DFT results

Crystal, Symmetry, Functional, Remark, Result
orthorhombic Al₄AuRu₃, Pmmm, DFT-r2SCAN, -, ΔHf -0.7 eV atom⁻¹
monoclinic Cu₃Se₂Cl₂, P2/m, DFT-r2SCAN, -, μ_0M_s 0.028 T; degree of spin polarisation at the Fermi energy -26 %
LiTlO, R-3m, r²SCAN+rVV10 shifted to the HSE06 gap, -, refractive index for 589 nm light polarised normal to the c axis 3.39; real part of the refractive index for E ∥ c at 589 nm 2.92
rhombohedral Co₉Ta₂Zr, R3̄m, DFT-r2SCAN, -, average QTAIM atomic volume of Zr 13.4 Å³; average QTAIM atomic volume of Ta 14.7 Å³; average QTAIM atomic volume of Co 12.2 Å³
triclinic C₂₄H₂₆Cd₂N₄O₁₀, P1̄, r²SCAN+rVV10 shifted to the HSE06 gap, -, principal index of refraction at λ = 589 nm with vibration direction 42° from c 1.56; RI at 589 nm (vibration direction 38° from a) 1.84; refractive index at 589 nm in a direction 21° from the b axis 1.95
hexagonal In₆Sr₅, P6̄m2, DFT-r2SCAN, -, ΔHf -0.5 eV atom⁻¹
trigonal Sn₄Rh, P3₁21, DFT-r2SCAN, -, D(EF) 0.35 per eV per atom
monoclinic WP₅O₁₅, P2₁/m, r²SCAN+U+rVV10 shifted to the HSE06 gap, -, calculated onset–gap separation (E_onset − E_gap) 0.67 eV; energy at which direct absorption first reaches 10 per micrometre 3.81 eV; α_dir(589 nm) 0.00 per μm; limiting efficiency of a 0.5-micrometre-thick solar cell based on the direct absorption spectrum 3.4 %
monoclinic Zn₈AuPd₃, C2/m, DFT-r2SCAN, -, maximum ρλ over the transport axes 14.3 ×10⁻¹⁶ Ω m²
triclinic NiCu₃F₆, P1̄, r²SCAN+U, -, C45 4.2 GPa; C46 2.6 GPa; C56 -3.4 GPa
monoclinic RuNiSb₄, P2/m, DFT-r2SCAN, -, magnetic moment 0.0 μB per atom
monoclinic C₅H₁₂GaN, P2₁/c, r²SCAN+rVV10, -, ΔHf -0.1 eV atom⁻¹
triclinic C₁₀H₁₀N₂NaO₄ReS₂, P1̄, r²SCAN+rVV10, -, average Bader charge of Na 0.90 e; average Bader charge of Re 1.95 e; average Bader charge of C 0.32 e; average Bader charge of O -1.16 e; average Bader charge of N -1.27 e; average Bader charge of H 0.18 e
monoclinic AuPd₆Hf₂, C2/m, DFT-r2SCAN, -, DOS(EF) (with SOC) 0.62 per eV per atom
rhombohedral Pd₆Ba₂AsP, R3̄m, DFT-r2SCAN, -, maximum ρλ over the transport axes 32.9 ×10⁻¹⁶ Ω m²
tetragonal SnCu₄Ca₂Sb₃, P4̄m2, DFT-r2SCAN, -, absorptive part ε2 of the interband dielectric function averaged from 800 to 2500 nm 18
BaAuAl, P4/nmm, DFT-r2SCAN, -, Ba 5d projected DOS at the Fermi level (states/eV per Ba atom) 0.72; Au 5d projected DOS at the Fermi level (states/eV per Au atom) 0.076; Al 3p projected DOS at the Fermi level (states/eV per Al atom) 0.51
cubic CuPtPdTi, F4̄3m, DFT-r2SCAN, -, average Bader charge of Ti 1.62 e; average Bader charge of Pd -0.58 e; average Bader charge of Pt -1.18 e; average Bader charge of Cu 0.15 e
NbFe4Ni, F-43m, DFT-r2SCAN, -, Nb 4d projected DOS at the Fermi level (states/eV per Nb atom) 0.65; Fe 3d projected DOS at the Fermi level (states/eV per Fe atom) 0.44; Ni 3d projected DOS at the Fermi level (states/eV per Ni atom) 0.40
orthorhombic PbTlCa₄N₂, Amm2, DFT-r2SCAN, -, Ca 3d projected DOS at the Fermi level (states/eV per Ca atom) 0.077; Tl 6s projected DOS at the Fermi level (states/eV per Tl atom) 0.050; Tl 6p projected DOS at the Fermi level (states/eV per Tl atom) 0.39; Pb 6s projected DOS at the Fermi level (states/eV per Pb atom) 0.027; Pb 6p projected DOS at the Fermi level (states/eV per Pb atom) 0.56; N 2p projected DOS at the Fermi level (states/eV per N atom) 0.11
tetragonal FeMn₂V₃, P4/mmm, DFT-r2SCAN, "may be wrong, to judge by measurements", average on-site plus induced spin moment μs per Mn 2.78 μB; average on-site plus induced spin moment μs per Fe 2.42 μB
orthorhombic GaBaF₅, P2₁2₁2₁, DFT-r2SCAN, -, absolute value of the nuclear quadrupole coupling constant of gallium 18.1 MHz; frequency of the uppermost Ga NQR line 9.10 MHz
cubic Ga₃RuLa, Pm3̄m, DFT-r2SCAN, -, Ga–Ga nearest-neighbor distance 2.65 Å; shortest Ru–Ga distance 2.72 Å; shortest La–Ga distance 3.08 Å
CsAsF6, R-3, DFT-r2SCAN, -, incompressibility 15 GPa
KMgPu2Cl8, P2/m, r²SCAN+rVV10, -, mean atomic volume 28 Å³ per atom
SrMg6Zn2, P4/mmm, DFT-r2SCAN, -, G 16.6 GPa; modulus of elasticity 43.8 GPa; Poisson ratio (ν) 0.32; D_calc 2.87 g/cm^3; bulk modulus B 39.8 GPa; Ranganathan–Ostoja-Starzewski anisotropy index 7.1
monoclinic TbSm₂Rb₃Te₆, C2/m, r²SCAN+rVV10 shifted to the HSE06 gap, 4f levels left out, calculated onset–gap separation (E_onset − E_gap) 0.85 eV; energy at which direct absorption first reaches 10 per micrometre 2.86 eV; α_dir(589 nm) 0.00 per μm; limiting efficiency of a 0.5-micrometre-thick solar cell based on the direct absorption spectrum 5.1 %
hexagonal SnSc₄C₂Te, P6̄m2, DFT-r2SCAN, -, absorption cross section per unit volume of a small sphere in water from 400 to 700 nm 19 μm²/μm³; absorption cross section per unit volume of a small sphere in water from 700 to 1350 nm 5.4 μm²/μm³
orthorhombic AgLaSrSe₃, Pnma, r²SCAN + SOC, -, energy separation of the spin-split valence bands 0.00 meV; linear spin-splitting coefficient for holes 0.00 eV Å; conduction-band spin splitting 0.00 meV; k-linear conduction-band spin-splitting coefficient 0.00 eV Å
tetragonal PtNiSrSi₂, I4̄m2, DFT-r2SCAN, -, DOS(EF) (with SOC) 0.55 per eV per atom
C10H8CdClN3S, P-1, r²SCAN+rVV10, -, ΔHf -0.1 eV atom⁻¹
hexagonal In₃AgPdNiGd₃, P6̄, DFT-r2SCAN, -, Gd 5d projected DOS at the Fermi level (states/eV per Gd atom) 0.85; Gd 4f projected DOS at the Fermi level (states/eV per Gd atom) 0.063; Ni 3d projected DOS at the Fermi level (states/eV per Ni atom) 0.64; Pd 4d projected DOS at the Fermi level (states/eV per Pd atom) 0.14; Ag 4d projected DOS at the Fermi level (states/eV per Ag atom) 0.053; In 5s projected DOS at the Fermi level (states/eV per In atom) 0.027